Formula & Case & Theory & Remark & Arrhenius parameter E$_{a}$ of molecular desorption at 250 °C [eV] & 150 °C rate constant for desorption as the intact molecule, as log10(k/s⁻¹) & 250 °C rate constant for desorption as the intact molecule, as log10(k/s⁻¹) & 350 °C rate constant for desorption as the intact molecule, as log10(k/s⁻¹) & 450 °C rate constant for desorption as the intact molecule, as log10(k/s⁻¹) \\
\hline
a-SiO$_{2}$ (4.1 OH/nm²) & 2,2,6,6-tetramethyl-3,5-heptanedione (enol) adsorbed, A = 1.45 nm² per cell & transition-state theory on rev-vdW-DF2//r2SCAN+rVV10 & not checked against measurements; one patch of a glass that a learned potential made; the slab has a lower form & 1.03 & 6.2 & 8.6 & 10.2 & 11.3 \\